First-principles data

| compound | space group | case | theory | remark | result |
|---|---|---|---|---|---|
| Hf2Ti2AlN3 | P63/mmc | Zr substituting for Hf, 8.33% Zr | PBE | - | density of states within about 0.4 eV of the Fermi level 0.294 states/eV per atom |
| Sr2FeO3F | P4/nmm | - | PBE | doubtful | density of states within about 0.4 eV of the Fermi level 0.281 states/eV per atom; spin polarisation near the Fermi level -61.37 % |
| monoclinic TiTaSi4 | P2/c | substitutional Zr on the Ti site, 25% Zr | PBEsol | - | density of states within about 0.4 eV of the Fermi level 0.275 states/eV per atom |
| BaPtSb | P-6m2 | - | WC | doubtful | density of states within about 0.4 eV of the Fermi level 0.571 states/eV per atom |
| tetragonal WSi2 | - | under -0.5% of biaxial strain in the (001) plane | PBEsol | - | density of states within about 0.4 eV of the Fermi level 0.134 states/eV per atom |
| hcp Cd | P63/mmc | under +2% of biaxial strain in the (0001) plane | r²SCAN+rVV10 | doubtful | density of states within about 0.4 eV of the Fermi level 0.316 states/eV per atom |
| tetragonal Si3C2Ge | I-4m2 | substitutional P on the Ge site, 1 in 5 | PBEsol | - | density of states within about 0.4 eV of the Fermi level 0.161 states/eV per atom |
| FeIrAl2 | Fm-3m | Zn substituting for Al, 6.25% Zn | PBEsol | doubtful | density of states within about 0.4 eV of the Fermi level 0.664 states/eV per atom; spin polarisation near the Fermi level -40.91 % |
| cubic Ba4Bi3 | I-43d | - | PBEsol | doubtful | density of states within about 0.4 eV of the Fermi level 0.610 states/eV per atom |
| β-Sn | I41/amd | (100) surface, 5.9 Å film | PBE | - | density of states within about 0.4 eV of the Fermi level 0.598 states/eV per atom |
| trigonal Cu2Al3 | P-3m1 | substitutional Pt on the Cu site, 1 in 12 | PBEsol | - | density of states within about 0.4 eV of the Fermi level 0.262 states/eV per atom |
| Pt3Au | Cmmm | Ag substituting for Pt (next to 2 Au and 10 Pt), 8.33% Ag | WC | - | density of states within about 0.4 eV of the Fermi level 1.009 states/eV per atom |
| trigonal GeSi5C5Sn | P3m1 | - | PBE | - | density of states within about 0.4 eV of the Fermi level 0.122 states/eV per atom |
| tetragonal NaAlSi | P4/nmm | substitutional Mg on the Na site, 25% Mg | r2SCAN | - | density of states within about 0.4 eV of the Fermi level 0.199 states/eV per atom |
| Li2CuSn | F-43m | - | r2SCAN | - | density of states within about 0.4 eV of the Fermi level 0.251 states/eV per atom |
| orthorhombic FeCoB | Ima2 | - | PBEsol | - | density of states within about 0.4 eV of the Fermi level 0.820 states/eV per atom; spin polarisation near the Fermi level -29.95 %; largest spin moment on one atom 1.899 μB |
| hexagonal NbMoSe4 | P-6m2 | substitutional Sb on the Se site (next to 3 Nb), 1 in 16 | PBE+D3(BJ) | - | density of states within about 0.4 eV of the Fermi level 0.381 states/eV per atom |
| monoclinic Ge4Si3C | Pm | substitutional Sb on the Ge site (site 2 of 4), 12.5% Sb | PBE | - | density of states within about 0.4 eV of the Fermi level 0.190 states/eV per atom |
| tetragonal Si5C | I-4m2 | substitutional P on the Si site (site 2 of 3), 1 in 45 | PBEsol | - | density of states within about 0.4 eV of the Fermi level 0.131 states/eV per atom |
| trigonal Ga2AlPSb2 | P3m1 | substitutional Ge on the Sb site (next to 1 Al and 3 Ga), 1 in 8 | PBEsol+D3 | - | density of states within about 0.4 eV of the Fermi level 0.164 states/eV per atom |
| VTaO4 | I41md | - | PBE | - | density of states within about 0.4 eV of the Fermi level 0.308 states/eV per atom; spin polarisation near the Fermi level 98.66 %; largest spin moment on one atom 2.017 μB |
| WMo2 | C2/m | - | PBE+rVV10L | - | density of states within about 0.4 eV of the Fermi level 0.579 states/eV per atom |
| tetragonal TaC | I4/mmm | neutral vacancy on the Ta sublattice, under -1.6% of biaxial strain in the (001) plane, 32-atom cell | PBE | - | density of states within about 0.4 eV of the Fermi level 0.308 states/eV per atom |
| cubic ZnFe15 | Pm-3m | - | r2SCAN | - | density of states within about 0.4 eV of the Fermi level 0.691 states/eV per atom; spin polarisation near the Fermi level -56.24 %; largest spin moment on one atom 2.735 μB |